First-principles data

When C5H5NICl [P-1] is calculated with r2SCAN+rVV10, the hole effective mass at 10° from [111] is 3.3 m₀, the valence-band hole effective mass at an angle of 29° to the reciprocal axis a* is 14 m₀ and the hole effective mass at 14° from [11−1] is 23 m₀.
We ran r2SCAN+rVV10 on BiSb2As [R3m] and found that its reflectance (λ = 450 nm) is 65 %, its reflectance (λ = 550 nm) is 60 %, its reflectance (λ = 633 nm) is 55 % and its reflectance (λ = 650 nm) is 55 %.